DFT results

BaPtAuIn (R3m)
functional: DFT-HSE06
remark: doubtful: it includes the strain energy of another functional's geometry
enthalpy of formation: -0.70 eV atom⁻¹

KLuRuH₆ (F4̄3m, #216)
functional: r²SCAN+D3(BJ)-ATM
minimum optical phonon frequency ω_min at the Γ point (imaginary modes negative): 88.62 1/cm
average high-frequency dielectric constant: 4.876
isotropically averaged refractive index n(λ → ∞): 2.208
optical anisotropy Δn (n_e − n_o): 0.000

B-type Y₂O₃
functional: DFT-PBEsol
computed band gap E_g: 4.01 eV
experiment: Y2O3 (Ia-3): band gap = 5.6 eV (approximate value)

NiPdAgIn (Pmmm, #47)
functional: DFT-HSE06
D(E) averaged from about 0.2 eV below to about 0.2 eV above E_F: 0.199 states/eV per atom

SrAuP (P6̄m2, #187)
functional: DFT-r2SCAN
D(E) averaged from about 0.2 eV below to about 0.2 eV above E_F: 0.236 states/eV per atom
mean carrier speed at the Fermi energy: 3.951 10⁵ m/s
Hill-averaged shear modulus G_H: 39.44 GPa
Hill Young's modulus E_H: 99.98 GPa
C11: 153.1 GPa
C12: 63.33 GPa

SbSeI (P3m1)
functional: rev-vdW-DF2
remark: doubtful
lattice thermal conductivity parallel to c (300 K): 0.830 W/mK

KMg4Sb3 (R-3m)
functional: MACE-MPA-0+D3(BJ) (machine-learned potential)
remark: without LO-TO splitting
maximum zone-center phonon frequency (no LO-TO splitting): 290 1/cm

Ti₂Mn₂Ru (R3̄m, #166)
functional: DFT (LDA)
D(E) averaged from about 0.2 eV below to about 0.2 eV above E_F: 1.313 states/eV per atom
spin polarisation in the vicinity of the Fermi level: -18.37 %
highest spin moment of any atom: 2.488 μB

ordered InSe₀.₇₅S₀.₂₅ (R3m, #160), +1% biaxial strain parallel to (0001)
functional: DFT (LDA)
computed band gap E_g: 0.19 eV

Pd3PtGeSi3 (P4mm)
functional: PET-MAD-S 1.6 (machine-learned potential)
C11: 142.5 GPa
C12: 135.8 GPa
C13: 133.6 GPa
C33: 174.6 GPa
C44: -0.78 GPa

HfPtSi (F4̄3m, #216)
functional: PET-OMAD-S (machine-learned potential)
Debye temperature from elastic wave velocities: 280.8 K

WMoIrCo (Pmmm), +2.4% biaxial strain in the (001) plane
functional: DFT (LDA)
D(E) averaged from about 0.2 eV below to about 0.2 eV above E_F: 0.550 states/eV per atom
mean carrier speed at the Fermi energy: 5.719 10⁵ m/s
E_strain: 25.95 meV per atom
mean in-plane normal stress in the tension-positive convention: 12.71 GPa